Calculated properties

## hydroxylated anatase TiO2(001), with 4.7 terminal OH per nm², surface Ti atom (bonded to 5 O, and to O of the adsorbate; 1.4 Å below the adsorbate-free surface's top heavy atom) beside the adsorbed product of the step O-TiF3* + H2O → O-TiF2(OH)* + HF (earlier: TiF4 binds at O-H and loses F as HF), coverage 0.78 per nm²
PBEsol ΔSCF on r2SCAN+rVV10 geometries results
remark: its lab check passed, but had no case like this; the real surface's full reconstruction is left out; its calibration, in a metal, may not carry over; the product may have lower forms; less sure for a transition metal in a compound
core-level Ti 2p3/2 binding energy (from the vacuum level of the adsorbate-free surface, calibrated to one measured line): 462.98 eV

## clean TiN(100), surface Ti atom (bonded to 5 N, and to W of the adsorbate; level with the adsorbate-free surface's top heavy atom) beside the adsorbed product of the step W(CO)6 → W(CO)5* + CO*, surface coverage 0.86 nm⁻²
RPBE ΔSCF on r2SCAN+rVV10 geometries results
remark: its lab check passed, but had no case like this; the program warned about the relaxation's electronic state; its calibration, in a metal, may not carry over; the product may have lower forms
core-level Ti 2p3/2 binding energy (from the Fermi level, calibrated to one measured line): 454.97 eV